{"compound": "non-crystalline In–Ga–Zn oxide with [In]:[Ga]:[Zn] = 2:1:3", "system": "O atom (neighbours Zn at 2.01 Å (which has 4 O), In at 2.19 Å (6 O), In at 2.21 Å (6 O), In at 2.23 Å (6 O)), undefected host, quenched structure no. 1, broadening width 1 eV, energies corrected to reproduce the experimental peak in ZnO", "method": "r2SCAN with half a core hole", "remark": "such values missed their lab check; a learned potential made the glass", "rising-edge energy at 0.25 Mb in the O K-edge absorption spectrum [eV]": 531.64, "intensity-weighted mean energy of the O K-edge absorption (528–548 eV) [eV]": 538.23, "energy position of peak 1 of 3 in the O K-edge X-ray absorption near-edge structure [eV]": 533.0, "position of the 2nd of 3 oxygen K-edge absorption peaks [eV]": 535.4, "O K-edge XANES peak position (peak 3 of 3) [eV]": 538.5}